Calculated properties

| Crystal | System | Method | Remark | Segregation energy from a substitutional site in bulk Si (negative if bound) [eV] |
|---|---|---|---|---|
| Cu substituting for Si at the Σ13 (510)[001] symmetric tilt grain boundary in diamond-cubic Si | substituting for Si 0.9 Å from the boundary plane, charge 0, one solute atom per 1.51 nm² | r²SCAN | not checked against measurements | -0.79 |